Simulation summary

formula; symmetry; method; result
BrCsI2Pb perovskite; P4/mmm, no. 123; GW (G0W0@PBE); calculated band gap E_g 2.04 eV
CaCd2PSb; P3m1; DFT (PBEsol); K_0 53 GPa